According to DFT-r2SCAN, Zr6ScGa2N3 (space group C2/m) has a mean bond length between the Sc site and its 12 nearest neighbours of 3.157 Å.